DFT results

With r²SCAN, we obtain for Fe4 Th1 Zr1 (space group F-43m, No. 216) an E_f of 0.04 eV/atom. With GGA-PBE, we obtain for Sb2 Sr1 Zn2 (space group P-3m1, No. 164) an E_f of -0.49 eV/atom.